C5H6N4O (P2_1/c) was studied in r2SCAN+rVV10, where its C 2p orbital occupancy per atom equals 2.3, its DOS-weighted average of E − E_VBM over occupied C 2p states equals -5.56 eV, its H 1s orbital occupancy per atom equals 0.5, its DOS-weighted average of E − E_VBM over occupied H 1s states equals -6.74 eV, its O 2p orbital occupancy per atom equals 4.5 and its DOS-weighted average of E − E_VBM over occupied O 2p states equals -4.59 eV.
Within r2SCAN+rVV10, C11H12O5 (P1) is found to have a C 2p orbital occupancy per atom of 2.6, a DOS-weighted average of E − E_VBM over occupied C 2p states of -5.20 eV, a H 1s orbital occupancy per atom of 0.6, a DOS-weighted average of E − E_VBM over occupied H 1s states of -5.85 eV, an O 2p orbital occupancy per atom of 4.5 and a DOS-weighted average of E − E_VBM over occupied O 2p states of -4.80 eV.
HgNa4I4 (I4/m) was studied in r2SCAN+rVV10, where its Hg 5d orbital occupancy per atom equals 10, its DOS-weighted average of E − E_VBM over occupied Hg 5d states equals -4.63 eV, its I 5p orbital occupancy per atom equals 5.7 and its DOS-weighted average of E − E_VBM over occupied I 5p states equals -0.78 eV.
Within r2SCAN+rVV10, C16H12F3N3O3S (P-1) is found to have a N 2p orbital occupancy per atom of 3.6, a DOS-weighted average of E − E_VBM over occupied N 2p states of -4.46 eV, a S 3p orbital occupancy per atom of 1.4, a DOS-weighted average of E − E_VBM over occupied S 3p states of -6.25 eV, a F 2p orbital occupancy per atom of 5.1 and a DOS-weighted average of E − E_VBM over occupied F 2p states of -6.23 eV.
Within r²SCAN, In2Au4La (I4/mmm) is found to have a La 5d orbital occupancy per atom of 2.2, a centroid of the occupied La 5d PDOS (EF = 0) of -3.07 eV, a La 4f orbital occupancy per atom of 0.2, a centroid of the occupied La 4f PDOS (EF = 0) of -2.56 eV, an Au 5d orbital occupancy per atom of 9.6 and a centroid of the occupied Au 5d PDOS (EF = 0) of -4.96 eV.
Within r²SCAN, RbKFe4S6 (Amm2) is found to have a S 3p orbital occupancy per atom of 4.8 and a DOS-weighted average of E − E_VBM over occupied S 3p states of -2.90 eV.
Au5Pd3 (Cmmm) was studied in r²SCAN, where its Pd 4d orbital occupancy per atom equals 9.5, its centroid of the occupied Pd 4d PDOS (EF = 0) equals -1.99 eV, its Au 5d orbital occupancy per atom equals 9.7 and its centroid of the occupied Au 5d PDOS (EF = 0) equals -4.03 eV.
Within r²SCAN, SnInTi4 (C2/m) is found to have a Sn 5s orbital occupancy per atom of 1.4, a centroid of the occupied Sn 5s PDOS (EF = 0) of -8.11 eV, a Sn 5p orbital occupancy per atom of 3.1 and a centroid of the occupied Sn 5p PDOS (EF = 0) of -3.19 eV.
Within r²SCAN, Zn3Zr2 (Cmcm) is found to have a Zr 4d orbital occupancy per atom of 3.5, a centroid of the occupied Zr 4d PDOS (EF = 0) of -1.57 eV, a Zn 3d orbital occupancy per atom of 9.9 and a centroid of the occupied Zn 3d PDOS (EF = 0) of -7.17 eV.
Within r²SCAN, TiCrSi (Pnma) is found to have a Ti 3d orbital occupancy per atom of 3.0, a centroid of the occupied Ti 3d PDOS (EF = 0) of -1.81 eV, a Cr 3d orbital occupancy per atom of 5.2, a centroid of the occupied Cr 3d PDOS (EF = 0) of -2.14 eV, a Si 3p orbital occupancy per atom of 3.1 and a centroid of the occupied Si 3p PDOS (EF = 0) of -3.38 eV.
Au2Pd4La3 (C2/m) was studied in r²SCAN, where its Au 5d orbital occupancy per atom equals 9.6 and its centroid of the occupied Au 5d PDOS (EF = 0) equals -4.76 eV.
Within r²SCAN, Au5Pt2Pd5 (C2/m) is found to have a Pd 4d orbital occupancy per atom of 9.4, a centroid of the occupied Pd 4d PDOS (EF = 0) of -2.15 eV, a Pt 5d orbital occupancy per atom of 9.1, a centroid of the occupied Pt 5d PDOS (EF = 0) of -2.56 eV, an Au 5d orbital occupancy per atom of 9.7 and a centroid of the occupied Au 5d PDOS (EF = 0) of -4.01 eV.
SnPbLi2Br6 (R3) was studied in r2SCAN+rVV10, where its Br 4p orbital occupancy per atom equals 5.5 and its DOS-weighted average of E − E_VBM over occupied Br 4p states equals -1.96 eV.
ZnNiCaBa (R3m) was studied in r2SCAN+rVV10, where its Ba 5p orbital occupancy per atom equals 6.0, its centroid of the occupied Ba 5p PDOS (EF = 0) equals -14.24 eV, its Ni 3d orbital occupancy per atom equals 9.2, its centroid of the occupied Ni 3d PDOS (EF = 0) equals -1.61 eV, its Zn 3d orbital occupancy per atom equals 10 and its centroid of the occupied Zn 3d PDOS (EF = 0) equals -7.45 eV.
Within r2SCAN+U, NpLi2NaBr8 (P-1) is found to have a Np 6d orbital occupancy per atom of 2.4, a Np 5f orbital occupancy per atom of 3.8, a DOS-weighted average of E − E_VBM over occupied Np 5f states of -1.59 eV, a Br 4p orbital occupancy per atom of 5.4 and a DOS-weighted average of E − E_VBM over occupied Br 4p states of -1.43 eV.
WCrMg2O6 (P1) was studied in r2SCAN+U, where its Cr 3d orbital occupancy per atom equals 4.1, its DOS-weighted average of E − E_VBM over occupied Cr 3d states equals -3.31 eV, its W 5d orbital occupancy per atom equals 3.2, its DOS-weighted average of E − E_VBM over occupied W 5d states equals -5.53 eV, its O 2p orbital occupancy per atom equals 5.1 and its DOS-weighted average of E − E_VBM over occupied O 2p states equals -4.59 eV.
ZnCu2La3 (Cmmm) was studied in r²SCAN, where its La 5d orbital occupancy per atom equals 2.5, its centroid of the occupied La 5d PDOS (EF = 0) equals -1.78 eV, its La 4f orbital occupancy per atom equals 0.2, its centroid of the occupied La 4f PDOS (EF = 0) equals -1.26 eV, its Cu 3d orbital occupancy per atom equals 9.7 and its centroid of the occupied Cu 3d PDOS (EF = 0) equals -3.02 eV.
Within r2SCAN+rVV10, CoTeSe2 (P21/m) is found to have a Se 4p orbital occupancy per atom of 4.4 and a centroid of the occupied Se 4p PDOS (EF = 0) of -3.49 eV.
Within r²SCAN, Zr3YC2S2 (P3m1) is found to have an Y 4d orbital occupancy per atom of 2.0, a Zr 4d orbital occupancy per atom of 2.9, a centroid of the occupied Zr 4d PDOS (EF = 0) of -3.44 eV, a C 2p orbital occupancy per atom of 3.3, a centroid of the occupied C 2p PDOS (EF = 0) of -2.97 eV and a S 3p orbital occupancy per atom of 4.7.
Within r2SCAN+U, MoVKF6 (P312) is found to have a F 2p orbital occupancy per atom of 5.6 and a DOS-weighted average of E − E_VBM over occupied F 2p states of -6.16 eV.
Within r²SCAN, TaFe5Al4 (P4/mmm) is found to have a Ta 5d orbital occupancy per atom of 4.0, a centroid of the occupied Ta 5d PDOS (EF = 0) of -2.98 eV, a Fe 3d orbital occupancy per atom of 6.9, a centroid of the occupied Fe 3d PDOS (EF = 0) of -2.29 eV, an Al 3p orbital occupancy per atom of 2.4 and a centroid of the occupied Al 3p PDOS (EF = 0) of -4.08 eV.
AlSr2 (I4/mmm) was studied in r²SCAN, where its Al 3p orbital occupancy per atom equals 3.0 and its centroid of the occupied Al 3p PDOS (EF = 0) equals -1.11 eV.
ZrPu4O10 (R-3m) was studied in r2SCAN+U, where its Pu 6d orbital occupancy per atom equals 1.3, its DOS-weighted average of E − E_VBM over occupied Pu 6d states equals -4.20 eV, its Pu 5f orbital occupancy per atom equals 4.7, its DOS-weighted average of E − E_VBM over occupied Pu 5f states equals -1.78 eV, its Zr 4d orbital occupancy per atom equals 1.7 and its DOS-weighted average of E − E_VBM over occupied Zr 4d states equals -3.98 eV.
FeZnGe (Pmmm) was studied in r²SCAN, where its Ge 4p orbital occupancy per atom equals 3.2 and its centroid of the occupied Ge 4p PDOS (EF = 0) equals -3.77 eV.
Pd4Ni3Cr (C2/m) was studied in r²SCAN, where its Cr 3d orbital occupancy per atom equals 4.8, its centroid of the occupied Cr 3d PDOS (EF = 0) equals -2.15 eV, its Ni 3d orbital occupancy per atom equals 8.7, its centroid of the occupied Ni 3d PDOS (EF = 0) equals -1.90 eV, its Pd 4d orbital occupancy per atom equals 9.3 and its centroid of the occupied Pd 4d PDOS (EF = 0) equals -3.27 eV.
Within r2SCAN+rVV10, Al2InRbCl8 (R-3) is found to have a Rb 4p orbital occupancy per atom of 6.0, a DOS-weighted average of E − E_VBM over occupied Rb 4p states of -9.26 eV, an In 5s orbital occupancy per atom of 2.0, a DOS-weighted average of E − E_VBM over occupied In 5s states of -1.38 eV, an In 5p orbital occupancy per atom of 0.6 and an Al 3p orbital occupancy per atom of 1.5.
Within r²SCAN, BaYF6 (P-1) is found to have a Ba 5p orbital occupancy per atom of 5.9, a DOS-weighted average of E − E_VBM over occupied Ba 5p states of -8.77 eV, an Y 4d orbital occupancy per atom of 0.9, a DOS-weighted average of E − E_VBM over occupied Y 4d states of -2.31 eV, a F 2p orbital occupancy per atom of 5.6 and a DOS-weighted average of E − E_VBM over occupied F 2p states of -1.76 eV.
Within r²SCAN, AuY4C2Sb (P-6m2) is found to have an Y 4d orbital occupancy per atom of 1.9, an Au 5d orbital occupancy per atom of 9.6, a centroid of the occupied Au 5d PDOS (EF = 0) of -5.17 eV, a C 2p orbital occupancy per atom of 3.4, a centroid of the occupied C 2p PDOS (EF = 0) of -1.84 eV and a Sb 5s orbital occupancy per atom of 1.6.
K2AsOF5 (I4mm) was studied in r²SCAN, where its O 2p orbital occupancy per atom equals 5.0, its DOS-weighted average of E − E_VBM over occupied O 2p states equals -0.72 eV, its F 2p orbital occupancy per atom equals 5.6 and its DOS-weighted average of E − E_VBM over occupied F 2p states equals -3.79 eV.
GaY6Se4 (Cmcm) was studied in r2SCAN+rVV10, where its Se 4p orbital occupancy per atom equals 4.6 and its centroid of the occupied Se 4p PDOS (EF = 0) equals -4.99 eV.
SrLaGa4 (P6/mmm) was studied in r²SCAN, where its Ga 4p orbital occupancy per atom equals 2.4 and its centroid of the occupied Ga 4p PDOS (EF = 0) equals -2.17 eV.
MnLaFrSe3 (Cmcm) was studied in r2SCAN+rVV10, where its La 5d orbital occupancy per atom equals 1.8, its La 4f orbital occupancy per atom equals 0.2, its DOS-weighted average of E − E_VBM over occupied La 4f states equals -0.99 eV, its Mn 3d orbital occupancy per atom equals 5.4, its DOS-weighted average of E − E_VBM over occupied Mn 3d states equals -2.52 eV and its Se 4p orbital occupancy per atom equals 4.9.